The $\mathrm{Pt_{Ge}}$ defect in Hf$_4$Co$_7$Ge$_6$ in Im$\bar{3}$m, no. 229 (substitution level 1/12) was studied in DFT-r2SCAN, where its density of states within about 0.4 eV of the Fermi level equals 0.440 states/eV per atom.